MgTe2Zn (P-4m2, #115) (+1.6% biaxial strain parallel to (110)) was studied in PBE, where its relative change in the (110) interplanar spacing equals -1.960 %.
Within PET-OMat-S (machine-learned potential), HgPbZn2 (F-43m, #216) is found to have an atomic volume of 23.2 Å^3/atom.
MoSe8TaW2 (Pmm2, #25) was studied in GFN1-xTB (tight binding), where its atomic volume equals 18.8 Å^3/atom.
Within r2SCAN+D3(BJ), NbW3Te8 (Pm) is found to have a ΔHf of -0.21 eV/atom.
AlLuO7Zr2 (Imma, #74) was studied in PBEsol, where its atomic volume equals 11.9 Å^3/atom.
Cu2HgS4Sn (I-42m, #121) was studied in PBE, where its ΔHf equals -0.30 eV/atom.
AgNaO6Rb2Ti2 (C2, #5) (sheared by +6.75% between the [001] and [010] axes) was studied in r2SCAN+rVV10, where its calculated E_gap equals 2.80 eV.
Within PET-OMat-S (machine-learned potential), Si7Sn (Pm, #6) is found to have an atomic volume of 22.1 Å^3/atom.
Within r²SCAN, AlB2-type zirconium boride (remark: without LO-TO splitting) is found to have a highest-frequency Γ mode without LO–TO splitting of 779 cm-1.
SnZrSe4 (I-4) (+2% biaxial strain in the (001) plane) was studied in GLLB-SC, where its directional harmonic mean hole mass ⟨1/mh*⟩⁻¹ equals 0.963 m_e.
Within LDA, Cl2MoP2Re (P-6m2, #187) (external pressure of 1 GPa) is found to have an atomic volume of 15.8 Å^3/atom.
GaAl7P8 (R3m) (+2% biaxial strain in the (11-20) plane) was studied in PBEsol, where its atomic volume equals 21.0 Å^3/atom.